First-principles data

Crystal & Space group & Theory & Plasma frequency [eV] & rms Fermi velocity ⟨v_F²⟩^(1/2) [×10⁵ m/s] & λ × ρ$_{0}$ [×10⁻¹⁶ Ω m²] & Minimum plasma energy ħω_p [eV] & Largest principal plasma frequency [eV] & ρλ product along the best axis [×10⁻¹⁶ Ω m²] \\
\hline
YCo$_{4}$Sn$_{2}$Ge$_{4}$ & I$\bar{4}$2m, #121 & DFT-r2SCAN & 2.52 & 3.39 & 27.1 & 1.97 & 2.76 & 23.2 \\
Hg$_{2}$SiF$_{5}$ & Cm, #8 & r2SCAN+rVV10 & 3.49 & 13.1 & 52.6 & 0.11 & 6.03 & 17.6 \\
Ti$_{3}$CoC & Cmcm, #63 & DFT-r2SCAN & 1.99 & 1.84 & 24.6 & 1.47 & 2.72 & 13.7 \\
YSc2Mg2 & Cmcm & DFT-r2SCAN & 2.67 & 2.64 & 20.1 & 1.64 & 3.07 & 15.3 \\
1T-HfTe2 & P-3m1 & r2SCAN+rVV10 & 1.16 & 3.62 & 147 & 0.51 & 1.37 & 109 \\
La$_{2}$FePt$_{3}$Ge$_{4}$ & P$\bar{4}$m2, #115 & DFT-r2SCAN & 2.18 & 2.82 & 33.7 & 1.32 & 2.50 & 26.2 \\
La$_{6}$PtTe$_{5}$ & C2/m, #12 & r2SCAN+rVV10 & 1.40 & 2.34 & 64.9 & 1.32 & 1.53 & 53.7 \\
Sc$_{4}$IrIn$_{3}$ & P4/mmm, #123 & DFT-r2SCAN & 3.25 & 4.28 & 22.2 & 2.42 & 3.59 & 19.0 \\
SrCaAu$_{3}$ & Cmcm, #63 & DFT-r2SCAN & 3.98 & 6.54 & 21.7 & 3.69 & 4.44 & 17.4 \\
La2Rh3Ga2 & Cmcm & DFT-r2SCAN & 2.74 & 3.57 & 24.7 & 1.84 & 3.16 & 19.5 \\
Hf$_{6}$ZnAs$_{2}$ & P$\bar{6}$2m, #189 & DFT-r2SCAN & 2.94 & 4.22 & 24.2 & 1.91 & 4.31 & 11.2 \\
MgV$_{6}$Ge$_{6}$ & P6/mmm, #191 & DFT-r2SCAN & 2.74 & 3.26 & 25.2 & 2.18 & 2.98 & 23.1 \\
Ru$_{2}$TiSi & P4/mmm, #123 & DFT-r2SCAN & 1.48 & 5.23 & 126 & 1.42 & 1.50 & 125 \\
CrNi$_{7}$As$_{2}$Te$_{2}$ & I4/mmm, #139 & DFT-r2SCAN & 4.20 & 3.26 & 12.4 & 2.30 & 4.88 & 9.56 \\
CrRh$_{6}$Al$_{5}$ & Immm, #71 & DFT-r2SCAN & 1.95 & 2.53 & 37.2 & 1.79 & 2.19 & 31.0 \\
BaYPdSe$_{3}$ & P2$_{1}$/m, #11 & r2SCAN+rVV10 & 1.53 & 3.32 & 72.7 & 0.35 & 2.58 & 25.6 \\